First-principles data

* reaction of Mo(acac)2* with H* to form Mo(acac)* and Hacac* on the Mo(321) surface, Hacac: acetylacetone (enol), acac: acetylacetonate: rev-vdW-DF2 (remark: this method missed its lab check; a much lower path may exist; DFT didn't follow the whole path) activation barrier from the separately adsorbed reactants 2.54 eV
* reaction Ru(Me-amd)2(CO)2* + O* → Ru(Me-amd)(CO)2* + CH3NC(CH3)(O)NCH3* on Ru(10-11), Me-amd: N,N'-dimethylacetamidinate: r2SCAN+rVV10//rev-vdW-DF2 (remark: the same calculation in rev-vdW-DF2 missed its lab check; the saddle is only one stage's, and another may be higher; DFT didn't follow the whole path) activation barrier from the separately adsorbed reactants 1.80 eV
* the reaction RhCl(CO)2* + AlH3* → AlH3Cl* + Rh(CO)2* on Rh(111): r2SCAN+rVV10//rev-vdW-DF2 (remark: the same calculation in rev-vdW-DF2 missed its lab check; the slab's lower magnetic state isn't used) activation barrier from the separately adsorbed reactants 0.54 eV
* reaction Ir(cod)(Cp)* + O* → Ir(Cp)* + cyclo[CH(O)CH2CH2CHCHCH2CH2CH]* on Ir(211), cod: 1,5-cyclooctadiene: r2SCAN+rVV10//rev-vdW-DF2 (remark: the same calculation in rev-vdW-DF2 missed its lab check; a much lower path may exist; only an estimate, as no saddle converged) activation barrier from the separately adsorbed reactants 5.61 eV